{"compound": "monoclinic zirconia", "space_group": "P2₁/c", "system": "complex of a substitutional yttrium impurity at the zirconium site and a vacant oxygen site, charge 0, spin 1/2, on the O site with 3 Zr at a mean 2.09 Å, about C1 symmetry, nucleus: Y with 6 O at 2.16 to 2.29 Å, part of the defect, 4.08 Å from the atom with the most spin", "method": "PBEsol on HSE06 geometries", "remark": "hardly checked against measurements for such a metal; the isotropic part lacks core polarization", "⁸⁹Y Fermi contact coupling a_iso [MHz]": -40.5, "axial component b of the ⁸⁹Y hyperfine tensor (where A∥ = a + 2b) [MHz]": -3.89}